Computed values

We ran r2SCAN-L on a Vac_Ni× center in Rh3NiB2 (C2/m) (36-atom supercell, referenced to the pure elements) (remark: doubtful: it includes the strain energy of another functional's geometry) and found that its formation energy is 0.37 eV.

When a neutral Nb vacancy in NbWRuCo5 (Pmm2) (32-atom cell, from the pure elements) is calculated with PBEsol, the formation energy is 4.19 eV.

When a Co_Ir× center in Fe4IrCoSi2 (P-4m2) (32-atom supercell, referenced to the pure elements) is calculated with rVV10 (remark: doubtful: it includes the strain energy of another functional's geometry), the formation energy is -0.37 eV.

We ran PBEsol+D3 on a S_Se× center (site 1 of 3) in Ga8Se3S5 (P1) (32-atom supercell, referenced to the pure elements) (remark: doubtful: it includes the strain energy of another functional's geometry) and found that its formation energy is -0.46 eV.

We ran vdW-DF3-opt1 on a Sb_Cu× center in Sc4CuC2Sb (P-6m2) (32-atom supercell, referenced to the pure elements) (remark: doubtful: it includes the strain energy of another functional's geometry) and found that its formation energy is -2.08 eV.

We ran LDA on a Ti_Sn× center in MgTi2Sn (P4/mmm) (32-atom supercell, referenced to the pure elements) (remark: doubtful: it includes the strain energy of another functional's geometry) and found that its formation energy is 1.72 eV.

When a C_Si× center (site 2 of 7) in Sn8Si7C (Cm) (48-atom supercell, referenced to the pure elements) is calculated with PBEsol, the formation energy is 1.98 eV.

We ran PBEsol on a Vac_As× center in a sheet of AsSe2 (Se-rich case, periodic cell with 30 atoms) (remark: doubtful) and found that its formation energy is 1.77 eV.

We ran MACE-MPA-0 (machine-learned potential) on a Vac_N× center (site 3 of 3) in Hf3Zr2C2N3 (I4mm) (50-atom supercell, referenced to the pure elements) and found that its formation energy is 3.66 eV.

When a Vac_Pd× center in Zr2Pt3PdSi4 (P-4m2) (40-atom supercell, referenced to the pure elements) is calculated with PBEsol, the formation energy is 1.36 eV.

When a Vac_Sn× center (site 1 of 5) in Sn5S6Se4 (P3m1) (45-atom supercell, referenced to the pure elements) is calculated with r2SCAN (remark: doubtful: it includes the strain energy of another functional's geometry), the formation energy is 5.50 eV.

We ran PET-OMat-S (machine-learned potential) on a Vac_Ru× center in ZrRuPdGa (I-4m2) (32-atom supercell, referenced to the pure elements) and found that its formation energy is 1.11 eV.

We ran BEEF-vdW on a La_i× center in La3CuO6 (Cmc21) (40-atom supercell, referenced to the pure elements) (remark: doubtful: it includes the strain energy of another functional's geometry) and found that its formation energy is -5.22 eV.

We ran r2SCAN on a Vac_Si× center (site 3 of 7) in Si7Ge4Sn3 (Cm) (42-atom supercell, referenced to the pure elements) (remark: doubtful) and found that its formation energy is 1.70 eV.

When an In_i× center in Mg12PtIn3 (P4/mmm) (32-atom supercell, referenced to the pure elements) is calculated with HSE06 (remark: doubtful: it includes the strain energy of another functional's geometry), the formation energy is 1.25 eV.

When a H_i× center in TaMoS4 (R3m) (24-atom supercell, referenced to the pure elements) is calculated with HSE06+D3(BJ) (remark: doubtful: it includes the strain energy of another functional's geometry), the formation energy is -0.66 eV.

We ran HSE06 on a Kr_i× center in anticotunnite Cs2S (Cs-rich case, periodic cell with 48 atoms) (remark: doubtful: it includes the strain energy of another functional's geometry) and found that its formation energy is 1.47 eV.

We ran HSE06 on an O_i× center in CaMgNiGe2 (I-4m2) (25-atom supercell, referenced to the pure elements) (remark: doubtful: it includes the strain energy of another functional's geometry) and found that its formation energy is -2.04 eV.

When a Vac_Al× center (14-fold site) in CoNi2Cu3Al6 (Cmmm) (24-atom supercell, referenced to the pure elements) is calculated with HSE06 (remark: doubtful: it includes the strain energy of another functional's geometry), the formation energy is 2.09 eV.

We ran optB88-vdW on a Vac_Pd× center (4-fold site) in PdAgO2 (C2/m) (24-atom supercell, referenced to the pure elements) (remark: doubtful: it includes the strain energy of another functional's geometry) and found that its formation energy is 2.01 eV.

We ran SCAN+rVV10 on a Vac_Cu× center (site 1 of 5) in LaCu10In (Pmmm) (24-atom supercell, referenced to the pure elements) (remark: doubtful: it includes the strain energy of another functional's geometry) and found that its formation energy is 0.78 eV.

When a Se_B× center in K2B2Se7 (P-1) (44-atom supercell, referenced to the pure elements) is calculated with r2SCAN, the formation energy is 2.47 eV.

When a Vac_Mg× center (next to 12 Mg) in Mg7Al (I4/mmm) (Al-rich case, periodic cell with 40 atoms) is calculated with OFR2 (remark: doubtful: it includes the strain energy of another functional's geometry), the formation energy is 0.81 eV.

When a Li_i× center in V5O12 (P1) (O-rich case, periodic cell with 34 atoms) is calculated with PBEsol, the formation energy is -3.23 eV.